First-principles data

Q: What does PBEsol give for KTlSr2Br6 (space group No. 146) (remark: without LO-TO splitting)?
A: The maximum zone-center phonon frequency (no LO-TO splitting) is 147 cm^-1.

Task: estimate the PBEsol result for LiCu3TiTe4 (space group P-43m) (+1.5% biaxial strain in the (111) plane) (remark: without LO-TO splitting).
Answer: maximum zone-center phonon frequency (no LO-TO splitting) 339 cm^-1